DFT results

With r2SCAN, we obtain for a Si vacancy with added 2 H near the interface of SiO2 on 4H-SiC(11-20) (2.3 Å into the 4H-SiC from interface 1) (remark: one site in one model; shallow levels aren't counted; a broken-symmetry spin state) a thermodynamically stable charge state with E_F at the 4H-SiC valence band maximum of 0.00 e and an equilibrium charge state at E_F = E_C in 4H-SiC of -2 e.